DFT results

Within DFT-HSE06, FeCo2Al3 (space group I4/mmm) is found to have a density of states within about 0.4 eV of the Fermi level of 0.209 states/eV per atom, a shear modulus (Hill average) of 152.9 GPa, a Young's modulus (Hill average) of 366.8 GPa, an elastic constant C11 of 414.8 GPa, an elastic constant C12 of 84.81 GPa and an elastic constant C13 of 109.6 GPa. tetragonal Y2Mg (space group I4/mmm) was studied in optB86b-vdW, where its calculated band gap equals 0.0 eV. tetragonal RhIr2Fe (space group I-4m2) was studied in v2-sregTM, where its magnetic moment equals 0.8 μB per atom. In3GaAs4 (space group I4/mmm) (at 0.5 GPa) was studied in DFT-PBEsol, where its density of states within about 0.2 eV of the Fermi level equals 0.539 states/eV per atom. orthorhombic MoNbSe4 (space group Pmma) was studied in HSE06+D3(BJ) (remark: doubtful: it includes the strain energy of another functional's geometry), where its energy relative to the Pmmn order equals 0.701 meV/atom. Within DFT (LDA), orthorhombic PbClI (space group Pnma) (remark: doubtful) is found to have a hole mass (harmonic mean over directions) of 1.633 m_e. PdPtMnTe6 (space group P312) was studied in BLYP, where its density of states within about 0.2 eV of the Fermi level equals 0.507 states/eV per atom, its spin polarisation near the Fermi level equals -17.41 % and its largest spin moment on one atom equals 2.752 μB. Within HSE06+D3, triclinic C16H12N8Se2 (space group P-1) (at 4.5 GPa) is found to have a lattice constant a of 5.261 Å, a lattice constant b of 6.940 Å, a lattice constant c of 9.441 Å, a density of 2.333 g/cm³, a mean distance to the nearest neighbour of 1.190 Å and a shortest distance from H to its first shell of neighbours of 1.029 Å.